DFT results

SnMgO$_3$ (Pna2$_1$, #33)
functional: r²SCAN
total magnetic moment per atom: 0.00 μB/atom

Al$_2$GaSc (P4/mmm, #123)
functional: GGA-PBE
total magnetic moment per atom: 0.00 μB/atom

AlPN$_2$ (Pmn2$_1$, #31)
functional: r²SCAN
total magnetic moment per atom: 0.00 μB/atom

CsBrCl$_4$ (C2/m, #12)
functional: r²SCAN
total magnetic moment per atom: 0.00 μB/atom

CuTeSe (P3m1, #156)
functional: r²SCAN
total magnetic moment per atom: 0.00 μB/atom

BaPt5Si (P4/mmm)
functional: GGA-PBEsol
total magnetic moment per atom: 0.00 μB/atom

Cu$_3$TeI (P2$_1$, #4)
functional: r2SCAN+rVV10
total magnetic moment per atom: 0.00 μB/atom

Au$_2$Pd$_4$YCa (I4/mmm, #139)
functional: GGA-PBEsol
total magnetic moment per atom: 0.00 μB/atom